Computed values

Calculations on a surface Mg atom (bonded to 5 O, and to N of the adsorbate; 0.1 Å above the adsorbate-free surface's top heavy atom; Mg-O 2.07 to 2.22 Å, Mg-adsorbate N 2.18 Å; one of 2 alike) beside intact adsorbed W(NtBu)2(NMe2)2 on bare MgO (100) substrate (adsorbate coverage of 0.57 per nm²) with HSE06 ΔSCF on r2SCAN+rVV10 geometries (remark: its lab check passed, but had no case like this) yield a ΔEB(Mg 2p3/2) relative to the substrate line of 0.21 eV.